Within r²SCAN+rVV10, rock-salt MgO with 4 Y for Mg and 2 Mg vacancies in 16 formula units (lowest arrangement found, stress-free, space group C2, pseudocubic axes a ≤ b ≤ c) (remark: not checked against measurements; includes local shifts around the defects) is found to have a mean polar off-centring of magnesium along the a axis of 0.000 angstrom, an average polar displacement of Mg along b of 0.005 angstrom, an average polar shift of Mg in the c direction of 0.005 angstrom and an ionic dipole moment per unit volume from formal charges of 0.2 μC/cm².